Task: estimate the r2SCAN+rVV10 result for Fe(110) on TiO2-ended BaTiO3(001) (cubic perovskite structure).
Answer: interface spacing 1.95 Å

Task: estimate the r²SCAN result for MgEr on ZnO(10-10).
Answer: interface energy -4.81 J m⁻²

Task: estimate the r2SCAN+rVV10 result for Ag(111) [Fm-3m] on LiGa(111) [Fd-3m].
Answer: work of separation 1.33 J m⁻², minimum distance across the interface d_min 2.42 Å and contact potential difference Φ(Ag) − Φ(LiGa) 1.31 eV

Task: estimate the r2SCAN with HSE06 band edges result for a ScSi/BAs(001) stack (remark: this method failed a lab check: a barrier's change between two contacts on one III–V crystal; this method failed a lab check: a barrier's change between two nitrides or other such compounds on Si or Ge).
Answer: Schottky barrier height for electrons 1.08 eV and Schottky barrier height for holes 0.68 eV

Task: estimate the r²SCAN result for crystalline TaWC2 on amorphous Al2O3 with 4.5 O/nm² between them (remark: a learned potential made the glass).
Answer: metal work function after separation from the dielectric 5.127 eV

Task: estimate the r2SCAN+rVV10 result for Fm-3m ZrO2(110) on P3121 GeO2(10-10).
Answer: minimum distance across the interface d_min 1.71 Å and dipole-induced potential shift at the interface -2.80 eV

Q: What does HSE06 + SOC give for the Cd0.375Hg0.625S/Mg0.875Cd0.125Se interface, coherently strained to (001)-oriented InP?
A: The CBO (Mg0.875Cd0.125Se − Cd0.375Hg0.625S) is 1.700 eV, the VBO (Cd0.375Hg0.625S − Mg0.875Cd0.125Se) is 0.523 eV, the calculated E_g(Cd0.375Hg0.625S) is 0.926 eV and the calculated E_g(Mg0.875Cd0.125Se) is 3.148 eV.

Q: What does r2SCAN+rVV10 with HSE06 band edges give for Sb(0001) on top of BeAl2O4(101)?
A: The Schottky barrier height for electrons is 5.24 eV.

Q: What does r2SCAN+rVV10 with HSE06 band edges give for the BP(110) [F-43m]/SrTa2O6(100) [Pnma] heterojunction?
A: The VBO (BP − SrTa2O6) is 3.77 eV and the CBO (BP − SrTa2O6) is 0.92 eV.

Q: What does r2SCAN+rVV10 give for B4C(010) [Cm] on Ca2AsI(10-14) [R-3m]?
A: The work of separation is 1.67 J m⁻², the minimum distance across the interface d_min is 1.97 Å and the dipole-induced potential shift at the interface is 1.09 eV.

Q: What does r²SCAN give for a Pt/α-Ga2O3(0001) stack?
A: The interface energy is 1.71 J m⁻².

Task: estimate the r²SCAN result for an Er2Pt/SiGe(110) stack.
Answer: interface energy -0.29 J m⁻²